Calculated properties

Formula & Symmetry & System & Method & Remark & Harmonic mean of the directional hole effective masses [m_0] \\
\hline
orthorhombic SnPbS₂ & Amm2 & +1% (001) biaxial strain & HSE06 & doubtful & 0.219 \\
Mg3GeS2Se2 & Cmmm & - & LDA & - & 0.457 \\